Simulation summary

A15 molybdenum, (001) surface plane, film thickness 8.1 Å by MS0 -> E_vac − EF 4.19 eV [lab value: Mo (bcc, Im-3m): work function 4.53 eV (single crystal, (001) face)]
tetragonal FeIr2Ni (I-4m2, No. 119), (100) surface plane, film thickness 7.3 Å by DFT (PBEsol) -> E_vac − EF 5.13 eV
triclinic Ni8SnAs2 (P-1, No. 2), (001) surface plane, film thickness 6.0 Å by DFT (r2SCAN) -> E_vac − EF 4.79 eV
rhombohedral zirconium ditelluride (R-3m, No. 166), 2D sheet, layer count 2 by rVV10 (remark: doubtful) -> E_vac − EF 5.01 eV
tetragonal Ta4Pt (I4/m, No. 87), (100) surface plane, film thickness 3.5 Å by TM -> E_vac − EF 3.74 eV
tetragonal Mg7InSn2 (I4/mmm, No. 139), (100) surface plane, film thickness 7.2 Å by hybrid DFT (HSE06) -> E_vac − EF 3.95 eV
tetragonal RhAu2Zn3 (P4/mmm, No. 123), (110) surface plane, film thickness 8.6 Å by DFT (r2SCAN) -> E_vac − EF 4.82 eV
hexagonal Mg3CuAl3Ge2 (P-62m, No. 189), (10-10) surface plane, film thickness 17.4 Å by DFT (PBEsol) -> E_vac − EF 3.94 eV
monoclinic nickel metasilicate (C2/c, No. 15), (001) surface plane, film thickness 4.9 Å by DFT (PBEsol) -> E_vac − EF 6.01 eV
tetragonal TiVCrMn (P4mm, No. 99), (110) surface plane, film thickness 10.2 Å by DFT (PBEsol) -> E_vac − EF 4.62 eV
MgYAuCu, (110) surface slab, thickness ~7 Å, Pd replacing the outermost Au atoms by DFT (r2SCAN) (remark: doubtful) -> E_vac − EF 3.37 eV
cubic LaYPdCu (F-43m, No. 216), (110) surface plane, film thickness 5.0 Å by hybrid DFT (HSE06) -> E_vac − EF 2.63 eV
cubic MgZrRhIn (F-43m, No. 216), (110) surface plane, film thickness 7.0 Å by vdW-DF-C09 -> E_vac − EF 3.53 eV
monoclinic Sr2GaSbP (P2_1/m, No. 11), (010) surface plane, film thickness 6.6 Å by DFT (r2SCAN) -> E_vac − EF 3.61 eV
Pt2GeSn (Pmmn), (100) surface, 11.9 Å film by DFT (PBEsol) -> E_vac − EF 4.67 eV
trigonal CoAuIn (P3m1, No. 156), (11-20) surface plane, film thickness 6.7 Å by HSEsol -> E_vac − EF 4.51 eV
tetragonal HfPd2Si2 (I4/mmm, No. 139), (100) surface plane, film thickness 7.8 Å by vdW-DF3-opt1 -> E_vac − EF 4.88 eV
Zr3IrRh2Zn3 (P-62m), (10-10) surface, 18.8 Å film by optB88-vdW -> E_vac − EF 3.58 eV
tetragonal Nb8Ir (I4/mmm, No. 139), (100) surface plane, film thickness 19.4 Å by vdW-DF2 -> E_vac − EF 3.49 eV
cubic HfPdCuIn (F-43m, No. 216), (110) surface plane, film thickness 13.6 Å by WC -> E_vac − EF 4.32 eV
VP (I41md), (100) surface, 14.1 Å film by DFT (r2SCAN) -> E_vac − EF 4.78 eV
tetragonal VPd7 (I4/mmm, No. 139), (100) surface plane, film thickness 7.7 Å by HSEsol -> E_vac − EF 5.03 eV
tetragonal Ta4Pt5Zn (P4/mmm, No. 123), (101) surface plane, film thickness 8.3 Å by DFT (r2SCAN) -> E_vac − EF 4.51 eV
monoclinic PtV2Te6 (C2/m, No. 12), 2D sheet, 1 layer thick by r2SCAN+D3(BJ) -> E_vac − EF 5.07 eV
tetragonal Rh2Pt (I4/mmm, No. 139), (100) surface plane, film thickness 9.5 Å by DFT (r2SCAN) -> E_vac − EF 4.81 eV
Ru2Ir3Zn (P4/mmm), (101) surface, 13.1 Å film by DFT (PBEsol) -> E_vac − EF 4.73 eV
tetragonal Pd2Te (I4/mmm, No. 139), (001) surface plane, film thickness 8.2 Å by rev-vdW-DF2 -> E_vac − EF 4.62 eV
tetragonal FeZn (P4/mmm, No. 123), (110) surface plane, film thickness 8.9 Å by DFT (r2SCAN) -> E_vac − EF 4.39 eV
awaruite (Ni3Fe), (311) surface plane, film thickness 4.2 Å by DFT (LDA) -> E_vac − EF 4.74 eV
Ti6C5, (110) surface slab, roughly 9 angstroms thick by HISS -> E_vac − EF 2.59 eV
orthorhombic Ir3B2 (Fdd2, No. 43), (010) surface plane, film thickness 9.0 Å by DFT (LDA) -> E_vac − EF 5.51 eV
tetragonal ScHfCo2 (P4/mmm, No. 123), (110) surface plane, film thickness 8.8 Å by MS1 -> E_vac − EF 4.04 eV